Calculated properties

| Crystal | Space group | Theory | Result |
|---|---|---|---|
| CdCoTeO₆ | P3̄1c | r²SCAN+U shifted to the HSE06 gap | real part of the refractive index at 589 nm with the electric field perpendicular to c 2.57; refractive index along the c axis at 589 nm 2.26 |
| C₂₆H₁₀N₄S₄ | P1̄ | r²SCAN+rVV10 shifted to the HSE06 gap | real part of the complex refractive index at 589 nm 1.44 |